Calculated properties

[r2SCAN+SOC] Sc4Au3In (R-3m, No. 166) (remark: doubtful: it includes the strain energy of another functional's geometry): heat of formation = -0.8 eV/atom
[hybrid DFT (HSE06)] LiIn5S4Se4 (P-42m, No. 111): heat of formation = -0.8 eV/atom
[BEEF-vdW] Ca3Ag2AuPSb2 (Amm2, No. 38): heat of formation = -0.7 eV/atom
[MACE-MPA-0 (machine-learned potential)] Hg4Mg8TeS7Se4 (P3m1, No. 156): heat of formation = -0.9 eV/atom
[hybrid DFT (HSE06)] WSiC2 (R3m, No. 160) (remark: doubtful: it includes the strain energy of another functional's geometry): heat of formation = 0.3 eV/atom
[hybrid DFT (HSE06)] CdInPS (R3m): heat of formation = -0.5 eV/atom
[SevenNet-0 (machine-learned potential)] Ca2RuRhO6 (C2/m, No. 12): heat of formation = -1.8 eV/atom
[r2SCAN-L] IrAl3 (P63/mmc, No. 194): heat of formation = -0.7 eV/atom